First-principles data

hcp Ru(10-11) with a flat, clean surface (cut with its top layer 0.34 Å above the next, primitive surface cell) was studied in r²SCAN (remark: not checked against measurements), where its fraction of electron reflection that is interband equals 0.51.